HSE03 gives ordered Zr0.25Hf0.75C (Cmmm, no. 65) a density of states within about 0.2 eV of the Fermi level of 0.105 states/eV per atom.